First-principles data

## amorphous Si3N4 with NH2 and NH surface densities of 4.3 and 4.3 nm⁻², etch step (*N)3SiF + HF(g) + HF(g) → (*N)2SiF2 + *NH + HF(g) (HF breaking the Si-N back bond, with a second HF as the proton's relay), reacting Si: initial d(Si-F) = 1.61 Å, d(Si-N) = 1.74, 1.74, 1.75 Å, 1.74 Å bond broken, 1.16 nm² supercell
r2SCAN+rVV10 results
remark: its edge-sharing tetrahedra may be unusually reactive; one patch of a glass that a learned potential made; one site of one small amorphous model; the surface is metastable, as it has a lower form
zero-point correction ΔE_ZPE to the energy of reaction from isolated reactants to isolated products: 0.13 eV

## bare α-Al2O3(0001), ligand transfer O* + PCl3 → O-PCl2* + Cl*, which hands Cl to a top Al atom (originally bonded to 3 O), 1.37 nm² cell
r2SCAN+rVV10 results
remark: other bonds change too
ZPE correction to the reaction energy (separated reactants → product): 0.03 eV